We ran r2SCAN on Mo segregant at the Σ11 (113)[1-10] STGB in fcc Cu (site of lowest segregation energy, one solute atom per 0.85 nm²) and found that its solute-to-nearest-Cu distance for the Mo solute is 2.57 Å, its Bader partial charge of the Mo impurity atom is 0.58 e, its magnetic moment of the Mo solute (Hirshfeld) is 0.63 μ_B and its Voronoi volume of the Mo solute is 12.8 Å3.